Calculated properties

Calculations on a Sc₃SiS₂(001) slab [Immm] with RPBE (remark: on (001), N next to Sc, H to Sc and Si) yield an activation barrier E_a for dissociating gaseous NH₃ on the surface, calculated with the RPBE functional of 0.54 eV, a RPBE energy barrier for NH₃ dissociation from the molecularly adsorbed state of 1.15 eV, a transition-state energy E_TS for dissociative adsorption of NH₃ with the RPBE functional of 0.54 eV and a RPBE dissociative adsorption energy of NH₃ (adjacent fragments) of 0.17 eV. With RPBE, we obtain for a Zr₃UC₄(100) slab [I4/mmm] (remark: on (100), N next to Zr, H to C and Zr) an activation barrier E_a for dissociating gaseous NH₃ on the surface, calculated with the RPBE functional of 0.28 eV, a RPBE energy barrier for NH₃ dissociation from the molecularly adsorbed state of 0.82 eV and a transition-state energy E_TS for dissociative adsorption of NH₃ with the RPBE functional of 0.28 eV. With RPBE, we obtain for the (100) surface of Fe13Ga3 [Amm2] (remark: on the first side of (100), next to Fe) an activation barrier E_a for dissociating gaseous NH₃ on the surface, calculated with the RPBE functional of 0.71 eV, a RPBE energy barrier for NH₃ dissociation from the molecularly adsorbed state of 0.96 eV, a transition-state energy E_TS for dissociative adsorption of NH₃ with the RPBE functional of 0.71 eV and a RPBE dissociative adsorption energy of NH₃ (adjacent fragments) of -0.55 eV. Calculations on the (001) surface of NaY4GaS4 [I4/m] with RPBE (remark: on (001), N next to Y, H to Ga and Y) yield an activation barrier E_a for dissociating gaseous NH₃ on the surface, calculated with the RPBE functional of 0.16 eV, a RPBE energy barrier for NH₃ dissociation from the molecularly adsorbed state of 0.85 eV, a transition-state energy E_TS for dissociative adsorption of NH₃ with the RPBE functional of 0.16 eV and a RPBE dissociative adsorption energy of NH₃ (adjacent fragments) of -0.79 eV.